Computed values

Calculations on Hf₂TiCrN₄ in P2/m (+3% isotropic strain within the (100) plane) with LDA yield a magnetic moment of 0.14 μ_B/atom.